First-principles data

Q: What does r2SCAN give for Cd1 O12 Pu3 Rb2 in No. 1?
A: The Js is 0.070 T.

Q: What does r2SCAN+rVV10 give for AgCoTe4 in C2/m?
A: The enthalpy of formation is -0.08 eV/atom.

Task: estimate the HSE06 result for K1 Mg1 Sb1 Te3 in No. 11.
Answer: theoretical smallest direct gap 1.78 eV, bandgap calculated with spin–orbit coupling (SOC) 1.34 eV and theoretical spin-orbit-corrected direct band-gap energy 1.54 eV

Task: estimate the r2SCAN+rVV10 result for C₆H₁₂N₄O₆ in No. 14.
Answer: electron occupation of the 2p subshell per carbon atom 2.1, occupied C 2p band centre relative to the VBM -5.29 eV, electron occupation of the 1s subshell per hydrogen atom 0.5, occupied H 1s band centre relative to the VBM -6.92 eV, electron occupation of the 2p subshell per oxygen atom 4.7 and occupied O 2p band centre relative to the VBM -3.23 eV

Task: estimate the r2SCAN result for Chevrel-phase SnMo₆Se₈.
Answer: Sn 5s PDOS at EF (states/eV/Sn atom) 0.019, Sn 5p PDOS at EF (states/eV/Sn atom) 0.20, Mo 4d PDOS at EF (states/eV/Mo atom) 0.69 and Se 4p PDOS at EF (states/eV/Se atom) 0.26

Task: estimate the r2SCAN result for C2 N1 Zr3 in No. 139.
Answer: ħω_p 5.32 eV, Fermi-surface rms average of vF 8.28 ×10⁵ m/s, product of resistivity and mean free path 14.6 ×10⁻¹⁶ Ω m², lowest free-carrier plasma energy 5.28 eV, maximum plasma frequency 5.34 eV and ρλ along the most favorable axis 14.4 ×10⁻¹⁶ Ω m²

Task: estimate the r2SCAN result for Ca1 Fe1 La2 Mg1 in No. 123.
Answer: enthalpy of formation 0.17 eV/atom

Task: estimate the r2SCAN+rVV10 result for As3 Ge1 La6 P2 in No. 12.
Answer: electric field gradient Vzz at Ge 5.22 ×10²¹ V/m², (Vxx − Vyy)/Vzz at the Ge site 0.86, Ge quadrupolar coupling constant CQ (absolute value) 24.7 MHz, highest zero-field quadrupole resonance frequency of the Ge nuclei 3.86 MHz, electric field gradient Vzz at P 0.09 ×10²¹ V/m² and (Vxx − Vyy)/Vzz at the P site 0.35

Q: What does r2SCAN give for Al1 Fe1 Ir2 in No. 123?
A: The enthalpy of formation is -0.63 eV/atom.

Task: estimate the r2SCAN result for D0a TiCu₃.
Answer: ρλ along the worst axis 17.1 ×10⁻¹⁶ Ω m²

Q: What does r2SCAN+rVV10 give for Nd2 Rb3 Te6 Tm1 in No. 12?
A: The a-axis hole mass mh,a is 0.39 m0, the hole effective mass along [010] is 0.39 m0 and the mh* (⊥ ab plane) is 2.4 m0.

Task: estimate the r2SCAN result for Ba3Ni2Ga9 in Immm.
Answer: average Bader charge of Ba 1.15 e, average Bader charge of Ni -0.43 e and average Bader charge of Ga -0.29 e